First-principles data

GGA-PBEsol run on In2Te5 (I4/m) (remark: doubtful) finished: orientationally averaged electronic relative permittivity ε_r,∞ = 16.15, n_∞ (orientational average) = 4.018
PBEsol+D3(BJ) run on orthorhombic In2SeTe (Pmn21), ultrathin sheet, 2 monolayers finished: electron affinity χ = 4.4 eV